First-principles data

Compound  System  Theory  Remark  Through-thickness strain in the middle of the film relative to bulk strained to the same in-plane lattice [%]  avg. out-of-plane polar cation–anion offset (bulk) [Å]
wurtzite-phase Al0.67Sc0.33N(0001) layer between two molybdenum (110) contacts held at the same potential  8 cation planes thick, ordered alloy with zigzag chains of the rarer cation, bcc Mo strained to fit the film, single domain, with Y in place of all the outermost cations at its top interface, polarized away from the top interface  r²SCAN+rVV10  not checked against measurements  1.0  0.50
short-circuited Cr(001)/PbTiO3(001)/Cr(001) capacitor with a tetragonal P4mm film  16 cation planes thick, ending in TiO2 below and PbO above, bcc Cr strained to fit the film, abrupt single-domain model, polarized toward the top interface  r²SCAN+rVV10  not checked against measurements  -0.7  0.41
wurtzite-phase Al0.67Sc0.33N(0001) layer between two platinum (111) contacts held at the same potential  8 cation planes thick, ordered alloy with zigzag chains of the rarer cation, fcc Pt strained to fit the film, single domain, with In in place of all the outermost cations at its top interface, polarized toward the top interface  r²SCAN+rVV10  not checked against measurements  0.8  0.50
a shorted capacitor of tetragonal (P4mm) PbTiO3 (001) between SrO-ended SrRuO3(001) electrodes  17 cation planes thick, ending in TiO2, cubic perovskite SrRuO3 strained to fit the film, abrupt single-domain model, with Nb in place of all the outermost cations at its top interface, polarized away from the top interface, reached by spontaneous reversal from the opposite polarity  r²SCAN+rVV10  not checked against measurements  -1.2  0.41